When ScAlCO in No. 186 is calculated with r2SCAN+D4, the net moment is 0.00 μB per atom.
When Mg2Zr7Pt in No. 123 is calculated with r2SCAN, the net moment is 0.00 μB per atom.
When Ba2CaTeO6 in Fm-3m is calculated with PBE, the net moment is 0.00 μB per atom.
We ran r2SCAN on Ba2Mn2CuAlAs4 in No. 115 and found that its net moment is 0.00 μB per atom.
We ran r2SCAN+D4 on HgPt(CN)2 in No. 71 and found that its net moment is 0.00 μB per atom.
When Be4AlBN2 in No. 166 is calculated with PBE, the net moment is 0.00 μB per atom.
When Na2FeCl4 in I41/amd is calculated with r2SCAN+U, the net moment is 0.00 μB per atom.
When AgInCr4S8 in F-43m is calculated with r2SCAN, the net moment is 0.86 μB per atom.
We ran r2SCAN+rVV10 on K4NaAs2 in R-3m and found that its net moment is 0.00 μB per atom.
When SrMnO3 in C2221 is calculated with r2SCAN, the net moment is 0.00 μB per atom.
We ran r2SCAN+rVV10 on β-CsBiS2 and found that its net moment is 0.00 μB per atom.
When lithium monosilicide in No. 215 is calculated with r2SCAN+rVV10, the net moment is 0.00 μB per atom.
When Sc2NiSi in P21/m is calculated with PBE, the net moment is 0.00 μB per atom.
When NiCuAl3 in No. 156 is calculated with PBEsol, the net moment is 0.00 μB per atom.
When ThSnAs2 in No. 123 is calculated with PBE, the net moment is 0.00 μB per atom.
We ran PBE on CrNi6Sb in No. 225 and found that its net moment is 0.35 μB per atom.
We ran r2SCAN+rVV10 on LiEuPSe4 in No. 40 and found that its net moment is 0.00 μB per atom.
When Cr5Ir2Si in No. 25 is calculated with PBE, the net moment is 0.00 μB per atom.
We ran r2SCAN on NaLiB2O4 in No. 14 and found that its net moment is 0.00 μB per atom.
We ran r2SCAN on TbCuGe in P63mc (remark: 4f moments left out) and found that its net moment is 0.00 μB per atom.
When LiBaVS4 in No. 40 is calculated with PBE, the net moment is 0.00 μB per atom.
We ran HSE06 on lithium sulfide in No. 189 and found that its net moment is 0.00 μB per atom.
We ran r2SCAN+rVV10 on Ra2AgSb in No. 225 and found that its net moment is 0.00 μB per atom.
When BaGa2As2 in R-3m is calculated with PBE, the net moment is 0.00 μB per atom.
We ran r2SCAN on PbBi3O4Te2 in No. 38 and found that its net moment is 0.00 μB per atom.
We ran r2SCAN on NaTa3O6 in No. 71 and found that its net moment is 0.00 μB per atom.
When OsWO2Cl6 in No. 7 is calculated with r2SCAN+rVV10, the net moment is 0.00 μB per atom.
We ran r2SCAN+rVV10 on MgMn(OH)6 in No. 146 and found that its net moment is 0.00 μB per atom.
We ran r2SCAN on La2CeO5 in No. 166 and found that its net moment is 0.00 μB per atom.
We ran r2SCAN+rVV10 on Zr2Te3I in No. 10 and found that its net moment is 0.00 μB per atom.
When BaFeO2 in No. 139 is calculated with r2SCAN+U, the net moment is 0.00 μB per atom.
We ran r2SCAN on cesium perbromate in No. 141 and found that its net moment is 0.00 μB per atom.